Simulation summary

* ferroelectric o-phase (Pca21) HfO2 (111) layer between two grounded Ru (0001) contacts, 6 cation planes thick, hcp Ru strained to fit the film, abrupt single-domain model, polarization counted from cubic fluorite, with 1/2 F added for each outermost cation at its top interface, polarized toward the top interface: r2SCAN+rVV10 (remark: the same calculation in HSE06 missed its lab check) electron Schottky barrier height with polarization pointing away from the interface 2.18 eV, n-type Schottky barrier with polarisation pointing towards the interface 2.26 eV, hole Schottky barrier height with polarization pointing away from the interface 2.83 eV, Schottky barrier for holes Φ_Bp (P toward the contact) 2.75 eV
* hydroxylated α-Al2O3(0001), with 15.3 bridging OH per nm², W atom (in a molecule with no bond to the surface; bonded to 4 N) of intact adsorbed W(NtBu)2(NMe2)2, coverage 0.73 per nm²: PBEsol ΔSCF on r2SCAN+rVV10 geometries (remark: not checked against measurements; less sure for a transition metal in a compound) core-level W 4f7/2 binding-energy shift (relative to W bonded to 4 N in gaseous W(NtBu)2(NMe2)2) -0.63 eV
* LiNbO3 (lithium niobate) (space group No. 161), LiNbO3 prototype, isotropic in-plane tensile strain in (11-20), out-of-plane dimension relaxed: PBEsol in-plane Cauchy stress (σ_1 + σ_2)/2 under 0.8% biaxial strain 1.86 GPa, in-plane Cauchy stress (σ_1 + σ_2)/2 under 2% biaxial strain 4.48 GPa, in-plane Cauchy stress (σ_1 + σ_2)/2 under 4% biaxial strain 8.15 GPa, in-plane Cauchy stress (σ_1 + σ_2)/2 under 6% biaxial strain 10.6 GPa
* reaction Ir(acac)(CO)2* + O* → Ir(acac)(CO)* + CO2* on Ir(100), acac: acetylacetonate: harmonic transition-state theory on optB88-vdW//rev-vdW-DF2 (remark: the same calculation in rev-vdW-DF2 missed its lab check on barriers; only an estimate, as no saddle converged) base-10 logarithm of the per-site forward rate constant in s⁻¹ at 200 °C and unit coverages -0.3, base-10 logarithm of the per-site forward rate constant in s⁻¹ at 300 °C and unit coverages 1.9, base-10 logarithm of the per-site forward rate constant in s⁻¹ at 400 °C and unit coverages 3.4, base-10 logarithm of the per-site reverse rate constant in s⁻¹ at 300 °C and unit coverages 5.6
* bare tetragonal SrTiO3(001), SrO-ended, ordered monolayer of the phosphonic acid C6H7O3P (R-PO(OH)2 → RPO3H* + H*, R = phenyl, H* on a surface anion), 3.3 molecules per nm², 1 per cell: BEEF-vdW on rev-vdW-DF2 geometries (remark: this kind of calculation missed its lab check; such changes were mostly too negative; protons moved, so the layer isn't quite the equation's product) coating-induced vacuum level shift without band bending 2.61 eV
* PtCl2(CO)2 adsorbed on Si-terminated PtSi(011) (b < a < c) precovered with 5.7 Cl nm⁻², 1.58 nm² surface supercell: rev-vdW-DF2 d(Pt–C) in the adsorbate 1.89 Å, d(C–O) in the adsorbate 1.14 Å, d(Pt–Cl) in the adsorbate 2.30 Å
* Ni3Si (trinickel silicide) (space group No. 221), Ru diffusion via vacancies, occupying the Ni lattice site, associated with a missing Ni atom: PBEsol on r2SCAN geometries (remark: not checked against measurements) binding energy of the solute–vacancy pair (positive values mean binding) 0.13 eV
* amorphous phase of WO3, reaction W-O + H2S → W-SH + H-O of one molecule with one W-O bond, at one 1.7 Å bond picked for a low transition state, with the attacked W bonded to 4 O, and the leaving O to 1 W: r2SCAN+rVV10 (remark: barely checked against measurements; a learned potential made the glass; other bonds change too; its cells are open ones, with large voids; probably about 0.2 eV too low, to judge by coupled cluster on molecules; the search is unsure in glasses with a metal; the attacked bond doesn't fully break) reaction barrier measured from the free molecule and the empty glass -0.28 eV